formula; space group; method; calculated energy band gap [eV]; experimental value
Cs2GaF5; #123; r2SCAN; 6.51; -
HgNi2S2; #139; PBE; 0.00; -
KBaP7; P21/m; HSE06; 2.34; -
K2AgP; Cmcm; HSE06; 1.83; -
Si3As2I3; #147; HSE06+D3; 2.30; -
tetragonal NaAlH4; -; rev-vdW-DF2; 4.69; -
BaAl2; #129; PBE; 0.00; -
La2Ru2Pb; #65; r2SCAN; 0.00; -
MgAl2Se4; #166; HSE06+D3; 2.26; -
Pa3Te; #221; PBE; 0.00; -
Tl3VSe4; I-43m; DD-r2SCANH with spin-orbit coupling; 2.37; -
6R-PbI2; -; an optimally tuned hybrid with spin-orbit coupling; 2.60; PbI2 (P-3m1): band gap 2.4 eV